Calculated properties

Q: What does r2SCAN+rVV10 give for a K (110) coating on Hf-terminated SrHfO3 (101)?
A: The interfacial distance is 1.90 Å.

Q: What does r2SCAN+rVV10 give for Ni(111) on Ca-ended CaTiO3(010) (orthorhombic perovskite structure)?
A: The interfacial distance is 2.18 Å.

Q: What does r2SCAN+rVV10 give for a Mo (110) coating on InTaO4 (−111)?
A: The interfacial distance is 1.31 Å.

Q: What does r2SCAN+rVV10 give for an In (101) coating on KCl (110)?
A: The interfacial distance is 3.26 Å.